First-principles data

We ran r²SCAN on SrRu2Ge2 in I4/mmm and found that its resistivity at 300 K with current parallel to a is 26 μΩ·cm and its ρ (I ∥ c) at 300 K is 33 μΩ·cm.
When Y<sub>2</sub>VO<sub>5</sub> in C2/c, #15 is calculated with r²SCAN+U, the magnetization is 0.10 T.
We ran r²SCAN on CaBe2As2 in P-3m1 (at 600 K) and found that its lattice thermal conductivity κ<sub>L</sub> in the a direction is 13 W m⁻¹ K⁻¹, its κ<sub>L</sub>,b is 13 W m⁻¹ K⁻¹ and its lattice thermal conductivity κ<sub>l</sub> in the c direction is 6.8 W m⁻¹ K⁻¹.
We ran r²SCAN on LBO (LBO) (remark: signs depend on the cell's orientation) and found that its electronic part of the linear electro-optic coefficient r<sub>42</sub> is 0.51 pm/V, its electronic part of the linear electro-optic coefficient r<sub>51</sub> is -0.42 pm/V, its electronic part of the linear electro-optic coefficient r<sub>23</sub> is 0.50 pm/V, its electronic part of the linear electro-optic coefficient r<sub>33</sub> is -0.05 pm/V and its electronic part of the linear electro-optic coefficient r<sub>13</sub> is -0.44 pm/V.
We ran r²SCAN+rVV10 and r²SCAN on AgPSe2 in P212121 and found that its elastic tensor component C<sub>11</sub> is 17.0 GPa, its elastic tensor component C<sub>12</sub> is 4.0 GPa, its elastic tensor component C<sub>13</sub> is 1.3 GPa, its elastic tensor component C<sub>22</sub> is 6.9 GPa, its elastic tensor component C<sub>23</sub> is 8.0 GPa and its elastic tensor component C<sub>33</sub> is 25.3 GPa.
When valence-band holes in weberite-type La<sub>3</sub>TaO<sub>7</sub> is calculated with r²SCAN with spin–orbit coupling, the 300 K Seebeck coefficient when doped to 1e+18 carriers per cubic centimeter is 627 μV/K, the 300 K Seebeck coefficient when doped to 1e+19 carriers per cubic centimeter is 429 μV/K, the 300 K Seebeck coefficient when doped to 1e+20 carriers per cubic centimeter is 235 μV/K and the 300 K Seebeck coefficient when doped to 1e+21 carriers per cubic centimeter is 80 μV/K.
When NbW<sub>6</sub>Mo in P4/mmm, #123 is calculated with r²SCAN, the superconducting Tc (mu* = 0.10) is 0.00 K and the superconducting Tc (mu* = 0.16) is 0.00 K.
When AgMn2InSe4 in I-42m (at 300 K) is calculated with r²SCAN+rVV10, the median mean free path of heat carriers is 22 nm, the median group velocity v<sub>g</sub> of the heat carriers is 1.5 km s⁻¹ and the κ-weighted median phonon relaxation time is 14 ps.